Q: What does r2SCAN+rVV10 give for ordered Hf0.25Zr0.75CoNiZn (P-43m)?
A: The density of states within about 0.4 eV of the Fermi energy is 0.690 states/eV per atom and the mixing energy relative to ZrCoNiZn and HfCoNiZn in the F-43m structure is 0.351 meV atom⁻¹.

Task: estimate the DFT (LDA) result for the (100) surface plane of Np2Pd2In (P4/mbm) (7.5 Å thin film) (remark: not the ground state; doubtful).
Answer: density of states within about 0.2 eV of the Fermi energy 3.742 states/eV per atom